| Crystal | Symmetry | Theory | Energy of mixing from GdPd2Ga3 and GdPd2Si3 in the P6/mmm structure [meV/atom] | Poisson's ratio (Hill average) | Longitudinal speed of sound in a polycrystal [km/s] | Transverse speed of sound in a polycrystal [km/s] | Elastic Debye temperature [K] |
|---|---|---|---|---|---|---|---|
| GdPd2Ga2Si | Cmmm | DFT-PBEsol | -21.95 | 0.291 | 4.926 | 2.673 | 347.1 |